First-principles data

When C11H16N4O2S in P-1 is calculated with r2SCAN+rVV10, the energy spacing of the two uppermost valence bands is 0.15 eV. When Br$_{8}$KLaPb$_{2}$ in P2/m, monoclinic is calculated with r2SCAN+rVV10, the energy spacing of the two uppermost valence bands is 0.05 eV. When HfNa$_{3}$Se$_{8}$Y$_{3}$ in R$\bar{3}$m, rhombohedral is calculated with r2SCAN+rVV10, the energy spacing of the two uppermost valence bands is 0.00 eV. When C$_{5}$H$_{15}$Cl$_{2}$NPW in P$\bar{1}$, triclinic is calculated with r2SCAN+rVV10, the energy spacing of the two uppermost valence bands is 0.47 eV. We ran r2SCAN+rVV10 on ordered Rb$_{0.5}$Li$_{0.5}$LaSe$_{2}$ in Cmcm, orthorhombic and found that its energy spacing of the two uppermost valence bands is 0.00 eV. We ran r2SCAN+rVV10 on BeCu$_{2}$GeTe$_{4}$ in I$\bar{4}$, tetragonal and found that its energy spacing of the two uppermost valence bands is 0.00 eV. We ran DFT-r2SCAN on CaGa$_{2}$N$_{4}$Si in I$\bar{4}$2m, tetragonal and found that its energy spacing of the two uppermost valence bands is 0.48 eV. When INZn$_{2}$ in Pnma, orthorhombic is calculated with DFT-r2SCAN, the energy spacing of the two uppermost valence bands is 0.00 eV. When Cs3Sc3SnS8 in R-3m is calculated with r2SCAN+rVV10, the energy spacing of the two uppermost valence bands is 0.00 eV. When Br$_{3}$La$_{9}$Sb$_{16}$ in P6$_{3}$/m, hexagonal is calculated with r2SCAN+rVV10, the energy spacing of the two uppermost valence bands is 0.00 eV. When K$_{2}$Mg$_{2}$O$_{6}$Te in C2/m, monoclinic is calculated with DFT-r2SCAN, the energy spacing of the two uppermost valence bands is 0.15 eV. We ran r2SCAN+rVV10 on KBiCu2Cl6 in R-3 and found that its energy spacing of the two uppermost valence bands is 0.00 eV.